First-principles data

Q: What does HSE06+D3(BJ) give for BrHf₂I₅ [Amm2]?
A: The calculated band gap Eg is 0.00 eV.

Task: estimate the HSE result for ScSbIn2O6 [R3] (2 + 2 superlattice).
Answer: calculated band gap Eg 2.48 eV